At the DD-RSH-CAM level, Re on C's site in Si2CN4 (Aea2) shows a nearest-neighbor Re-N distance (charge state -1) of 1.74 angstrom, a displacement of Re from the lattice site in charge state -1 of 1.16 angstrom, a nearest-neighbor Re-N distance (charge state -3) of 1.73 angstrom, a displacement of Re from the lattice site in charge state -3 of 1.12 angstrom, a nearest-neighbor Re-N distance (charge state -5) of 1.74 angstrom and a displacement of Re from the lattice site in charge state -5 of 1.09 angstrom.
At the DD-RSH-CAM level, a rhenium substitutional on gallium (Re_{Ga}) in ordered Ga0.125Al0.875N (Cm, monoclinic) (ordered phase of the alloy) shows a nearest-neighbor Re-N distance (charge state +4) of 1.80 angstrom, a displacement of Re from the lattice site in charge state +4 of 0.04 angstrom, a nearest-neighbor Re-N distance (charge state +3) of 1.84 angstrom, a displacement of Re from the lattice site in charge state +3 of 0.06 angstrom, a nearest-neighbor Re-N distance (charge state +2) of 1.90 angstrom and a displacement of Re from the lattice site in charge state +2 of 0.10 angstrom.